Computed values

According to GGA-PBEsol, RuRbKO2Cl4 (space group I-4m2, #119) (remark: doubtful: two programs disagree under PBEsol) has a lowest q = 0 optical phonon frequency ν_opt (minus sign if imaginary) of -117.8 cm^-1.